Crystal; Symmetry; Case; Method; Remark; Result; measured
trigonal Hg2SSe; P3m1; +3% biaxial strain in the (0001) plane, other dimensions held; DFT (PBEsol); -; calculated band-gap energy 0.00 eV; -
rhombohedral Re3Al; R-3m; -; BLYP; doubtful: it includes the strain energy of another functional's geometry; formation enthalpy 0.11 eV/atom; -
Al3N2P; Imm2; -; SevenNet-0 (machine-learned potential); -; incompressibility 127 GPa; -
δ′-NbN; P63/mmc; started as P63/mmc; DFT (LDA); -; "density of states at the Fermi level 0.205 states/eV per atom; mean Fermi speed 4.563 10⁵ m/s"; -
hexagonal TaScSbP; P6_3mc; -; DFT (PBEsol); -; calculated band-gap energy 0.00 eV; -
AgPd2Sn; F-43m; -; DFT (PBE); -; "unit cell dimension a 6.519 Å; mass per unit volume 10.54 g/cm^3; ⟨dNN⟩ 2.823 Å"; -
monoclinic SnGeS2; Cm; -; rSCAN; doubtful: it relaxed to a cell whose proportions differ from the given one's by over 8%; volume per atom 23.3 A^3/atom; -
monoclinic Ga2AlInN3P; Pm; -1% biaxial strain in the (001) plane; RPBE; -; "energy difference ΔE with respect to the unstrained lattice 2.365 meV atom⁻¹; mean in-plane stress σ∥ (positive = tensile) -2.471 GPa"; -
LiOs2AgO6; R32; -; PET-OMat-S (machine-learned potential); -; frequency of the lowest Γ-point optical mode (negative values denote imaginary frequencies) 73.19 cm⁻¹; -
trigonal Mg8S5Se3; P3m1; -; DFT (PBEsol); -; calculated band-gap energy 2.57 eV; -
rhombohedral In2O3 (indium oxide); R-3; -; HSEsol; -; calculated band-gap energy 2.64 eV; In2O3 (Ia-3): band gap 2.62 eV (single crystal, indirect forbidden transition, optical absorption)
orthorhombic Ru2Si3 (ruthenium sesquisilicide); Pbcn; +3.6% shear strain between [001] and [100]; SevenNet-0+D3(BJ) (machine-learned potential); -; "energy difference ΔE with respect to the unstrained lattice 3.416 meV atom⁻¹; tangential stress 2.237 GPa"; -